[PBEsol] tetragonal Ti2GeAs3 (No. 115), keeping the Hf2GeAs3 lattice: D(E) averaged from about 0.2 eV below to about 0.2 eV above EF = 0.432 states/eV per atom